{"formula": "MgCuAs", "sg": "P3m1", "case": "(11-20) surface, 6.2 Å film", "xc": "hybrid DFT (HSE06)", "ionization potential [eV]": 5.1}
{"formula": "HgTlCl", "case": "film, in (100) orientation,, approximately 9 Å thick, indexed in the unit cell of the ordered structure", "xc": "SCAN+rVV10", "ionization potential [eV]": 5.5}
{"formula": "ordered Mg0.25Zn0.75O (010) surface", "sg": "Cmcm", "case": "7.8 Å thin film", "xc": "DFT (LDA)", "ionization potential [eV]": 5.1}
{"formula": "ordered Cd0.2Hg0.4Zn0.4Te (100) surface", "sg": "I-4m2", "case": "6.7 Å thin film", "xc": "DFT (r2SCAN)", "ionization potential [eV]": 5.2}
{"formula": "ordered Cd0.5Zn0.5O (010) surface", "sg": "Cmc2_1", "case": "6.3 Å thin film", "xc": "BEEF-vdW", "ionization potential [eV]": 5.6}
{"formula": "Sr2Cu2CoO2Se2 (100) surface", "sg": "I4/mmm", "case": "7.8 Å thin film", "xc": "hybrid DFT (HSE06)", "remark": "doubtful", "ionization potential [eV]": 4.1}
{"formula": "Cs2AgCl (001) surface", "sg": "Cmcm", "case": "9.8 Å thin film", "xc": "HISS", "ionization potential [eV]": 2.0}
{"formula": "ordered Cd0.2Hg0.4Zn0.4S (11-20) surface", "sg": "R3m", "case": "4.0 Å thin film", "xc": "PBEsol+D3(BJ)", "ionization potential [eV]": 5.9}